{"compound": "Pd2GeO6", "space_group": "C2/m", "system": "sheet, 3 layers", "method": "HLE16", "hole effective mass (harmonic mean over directions) [mₑ]": 2.893}
{"compound": "monoclinic BiIn2Sb3Te9", "space_group": "Cm, monoclinic", "system": "free-standing 2D crystal, 1 layer", "method": "r2SCAN+D3(BJ)-ATM", "ionization energy [eV]": 5.11}
{"compound": "tetragonal Nb5Mo4Co", "space_group": "P4/mmm, tetragonal", "method": "PET-OMat-S (machine-learned potential)", "incompressibility [GPa]": 204}
{"compound": "tetragonal YGe2TaO8", "space_group": "I-4, tetragonal", "system": "neutral antisite Ta on the Ge sublattice (site 1 of 2), 24-atom cell", "method": "vdW-DF2", "total spin magnetic moment of the cell [μB]": 1.001, "maximum local spin moment [μB]": 0.317}
{"compound": "Zr3SOSe3Te", "space_group": "Cm", "method": "MS-B86bl", "remark": "doubtful: it includes the strain energy of another functional's geometry", "Zr3S2Se3Te–Zr3O2Se3Te mixing energy (Cm endmembers as reference) [meV atom⁻¹]": -3.983}
{"compound": "Si5C", "space_group": "P-3m1", "system": "Ge substituting for C, 1 in 6", "method": "revTPSS", "D(E) averaged from about 0.4 eV below to about 0.4 eV above E_F [states/eV per atom]": 0.095}
{"compound": "ZrTiS4", "space_group": "P2/m", "method": "HSE06+D3", "mean interlayer spacing ⟨d⟩ [Å]": 5.903}
{"compound": "rhombohedral ordered W0.5Mo0.5S0.5Se1.5", "space_group": "R3m, rhombohedral", "system": "Cl substituting for S, 1 in 4", "method": "r2SCAN+D3(BJ)", "lattice parameter along the a axis [Å]": 3.282, "lattice parameter c [Å]": 38.53, "mean distance between the dopant and its 3 nearest neighbours [Å]": 2.522, "volume change per atom [%]": 0.887}
{"compound": "Be2Pr2GeO7", "space_group": "P-421m", "system": "(100) surface, 3.8 Å film", "method": "MACE-MPA-0 (machine-learned potential)", "remark": "not the ground state", "γ_surf [J/m^2]": 1.19}
{"compound": "rhombohedral Ti2WC2", "space_group": "R3m, rhombohedral", "method": "r²SCAN", "D(E) averaged from about 0.4 eV below to about 0.4 eV above E_F [states/eV per atom]": 0.274}
{"compound": "triclinic Ca2MoN3", "space_group": "P-1, triclinic", "method": "vdW-DF-C09", "remark": "doubtful", "hole effective mass (harmonic mean over directions) [mₑ]": 1.448}
{"compound": "L12 TiPd3", "system": "Nb substituting for Ti, 1 in 8", "method": "r²SCAN", "lattice parameter along the a axis [Å]": 3.900, "mean distance between the dopant and its 12 nearest neighbours [Å]": 2.762, "volume change per atom [%]": 0.536}
{"compound": "orthorhombic Ti5NbTa2C6", "space_group": "Amm2, orthorhombic", "method": "HSEsol", "D(E) averaged from about 0.4 eV below to about 0.4 eV above E_F [states/eV per atom]": 0.227, "Ti3TaC3–Nb3TaC3 mixing energy (Cmcm endmembers as reference) [meV atom⁻¹]": -17.64}
{"compound": "orthorhombic VRuNi2Si5", "space_group": "Imm2, orthorhombic", "method": "PBEsol", "D(E) averaged from about 0.4 eV below to about 0.4 eV above E_F [states/eV per atom]": 0.324}
{"compound": "CuSnSbSe3", "space_group": "P21/m", "system": "(010) surface, 6.0 Å film", "method": "PBEsol", "conduction band minimum below the vacuum level [eV]": 4.20}
{"compound": "tetragonal ordered Pd5Zn0.5Cd0.5", "space_group": "P4/mmm, tetragonal", "method": "BEEF-vdW", "D(E) averaged from about 0.4 eV below to about 0.4 eV above E_F [states/eV per atom]": 1.233}